Calculated properties

w-AlN, Ti$_\text{Al}$–Li$_\text{Al}$ pair, charge 0, spin 1/2, about Cs symmetry, nucleus: N with 3 Al at 1.82 to 1.84 Å and 1 Li at 1.94 Å, 3.33 Å from the atom with the most spin, mean of 2 alike by PBEsol on HSE06 geometries (remark: the sign means little, as η is near 1) -> ¹⁴N nuclear quadrupole coupling constant -0.37 MHz